First-principles data

compound & space group & case & theory & remark & result \\
\hline
covellite CuS & P63/mmc & Br substituting for S (4-fold site), 16.7% Br & DFT (LDA) & doubtful & mean density of states in a window of roughly ±0.4 eV centred on E$_{F}$ 0.567 states/eV per atom \\
barium iron niobate & P4/mmm & $\mathrm{La_{Ba}}$, with 25% lanthanum & r2SCAN+rVV10 & not the ground state & mean density of states in a window of roughly ±0.4 eV centred on E$_{F}$ 0.184 states/eV per atom; spin polarization P close to the Fermi level -61.31 %; total magnetization of the cell 8.857 μB; highest spin moment of any atom 3.884 μB \\
Pt$_{2}$SSe$_{3}$ & Pm & - & DFT-PBEsol & - & mean density of states in a window of roughly ±0.4 eV centred on E$_{F}$ 0.241 states/eV per atom \\
intermetallic WAl$_{4}$ & I4/m & $\mathrm{Ta_{W}}$, site fraction 1/5 & DFT-PBE & - & mean density of states in a window of roughly ±0.4 eV centred on E$_{F}$ 0.465 states/eV per atom \\
calcium copper oxide CaCuO$_{2}$ & P4/mmm & $\mathrm{Va_{Cu}}^{0}$, 32-atom host supercell & DFT-r2SCAN & - & mean density of states in a window of roughly ±0.4 eV centred on E$_{F}$ 0.159 states/eV per atom \\
nickel oxide & Fm$\bar{3}$m & - & DFT-PBE & not the ground state; doubtful & mean density of states in a window of roughly ±0.4 eV centred on E$_{F}$ 0.586 states/eV per atom \\
Zr2Ti3 & Cm & neutral Ti vacancy (site 4 of 6), 30-atom cell & r2SCAN+rVV10 & - & mean density of states in a window of roughly ±0.4 eV centred on E$_{F}$ 1.151 states/eV per atom \\
intermetallic Ti$_{2}$CuAl & Pmmm & $\mathrm{N_{i}}^{0}$, 32-atom host supercell & DFT-PBE & - & mean density of states in a window of roughly ±0.4 eV centred on E$_{F}$ 0.911 states/eV per atom \\
zirconium molybdenum sulfide ZrMoS$_{4}$ & Pmma & $\mathrm{Br_{S}}$ (next to 2 Mo and 1 Zr), with 12.5% bromine & DFT (LDA) & - & mean density of states in a window of roughly ±0.4 eV centred on E$_{F}$ 0.481 states/eV per atom \\
copper & - & $\mathrm{Cu_{i}}^{0}$, 27-atom host supercell & PW91 & - & mean density of states in a window of roughly ±0.4 eV centred on E$_{F}$ 0.295 states/eV per atom \\
hafnium titanium nitride Hf$_{2}$TiN$_{3}$ & Immm & - & DFT-PBEsol & - & mean density of states in a window of roughly ±0.4 eV centred on E$_{F}$ 0.378 states/eV per atom \\
lanthanum aluminum iodide La$_{2}$Al$_{2}$I & P6$_{3}$/mmc & $\mathrm{S_{I}}$, with 25% sulfur & revPBE+D3(BJ) & - & mean density of states in a window of roughly ±0.4 eV centred on E$_{F}$ 0.495 states/eV per atom \\